According to PET-OMat-S (machine-learned potential), the (001) surface of fcc Yb (Fm-3m) (10.7 Å film) has an E_surf of 0.86 J m-2.
According to DFT-PBE, the (112̄0) hexagonal AgAu surface (P6̄m2) (film thickness 8.7 Å) has a work function of 4.56 eV.